DFT results

[r2SCAN on HSE06 geometries] aluminium nitride, S–vacancy complex (SN–VAl), charge +1, spin 3/2, about Cs symmetry, nucleus: Al with 4 N at 1.88 to 1.89 Å, 1.88 Å from the atom with the most spin, mean of 2 alike, the higher in isotropic coupling's size of 2 such (remark: the ground state is unsure): e²qQ/h of ²⁷Al = -2.65 MHz, spin density integrated over the atom's Voronoi cell = -0.003 electrons